Calculated properties

According to PBEsol, a neutral N monovacancy (site 8 of 8) in GeSi<sub>2</sub>N<sub>4</sub> [Pm, No. 6] (28-atom supercell) has a mean outward shift of the defect site's first shell of neighbours of -0.061 Å and a largest shift of a host atom of 0.124 Å.
At the LDA level, a neutral In monovacancy (11-fold site) in Ni<sub>2</sub>In<sub>3</sub> [P-3m1, No. 164] (30-atom supercell) shows a mean outward shift of the defect site's first shell of neighbours of -0.085 Å and a largest shift of a host atom of 0.309 Å.
According to PBE, a neutral Cu-on-Ga antisite in Cu<sub>2</sub>AlGaO<sub>4</sub> [P-3m1, No. 164] (32-atom supercell) has a mean outward shift of the defect site's first shell of neighbours of 0.032 Å and a largest shift of a host atom of 0.032 Å.
At the PBEsol level, a neutral B monovacancy (site 2 of 3) in GaAl<sub>2</sub>B<sub>3</sub>N<sub>6</sub> [Cm, No. 8] (36-atom supercell) shows a mean outward shift of the defect site's first shell of neighbours of 0.328 Å and a largest shift of a host atom of 0.376 Å.
At the PBE level, a neutral Ta vacancy in TaNbO5 [Pm] (28-atom cell) shows a mean outward shift of the defect site's first shell of neighbours of 0.132 Å and a largest shift of a host atom of 0.588 Å.
According to r²SCAN+D3(BJ), a neutral Se vacancy (site 3 of 4) in WMo3Se8 [P-6m2] (36-atom cell) has a mean outward shift of the defect site's first shell of neighbours of -0.016 Å and a largest shift of a host atom of 0.062 Å.
According to PBE, a neutral Si vacancy (next to 2 Ge, 7 Si, 2 Ta and 3 Ti) in TiTa2Ge2Si4 [C2] (27-atom cell) has a mean outward shift of the defect site's first shell of neighbours of -0.026 Å and a largest shift of a host atom of 0.129 Å.
According to PBE+D3(BJ), a neutral Se monovacancy (next to 2 Bi and 1 Sb) in BiSbSeTe<sub>2</sub> [P1, No. 1] (30-atom supercell) has a mean outward shift of the defect site's first shell of neighbours of -0.126 Å and a largest shift of a host atom of 0.386 Å.
According to PBEsol, a neutral Te-on-Pb antisite in Pb<sub>2</sub>TeO<sub>5</sub> [C2/c, No. 15] (32-atom supercell) has a mean outward shift of the defect site's first shell of neighbours of 0.020 Å and a largest shift of a host atom of 0.503 Å.
At the PBE level, a neutral O monovacancy (next to 3 Cd and 3 Mg) in MgCd<sub>2</sub>O<sub>3</sub> [P-3m1, No. 164] (24-atom supercell) shows a mean outward shift of the defect site's first shell of neighbours of 0.004 Å and a largest shift of a host atom of 0.152 Å.
According to r2SCAN, a neutral N monovacancy (site 2 of 4) in α-germanium nitride (28-atom supercell) has a mean outward shift of the defect site's first shell of neighbours of -0.086 Å and a largest shift of a host atom of 0.090 Å.
According to r2SCAN, a neutral Al vacancy (next to 1 As and 3 Bi) in GaAl3As3Bi [R3m] (32-atom cell) has a mean outward shift of the defect site's first shell of neighbours of -0.296 Å and a largest shift of a host atom of 0.360 Å.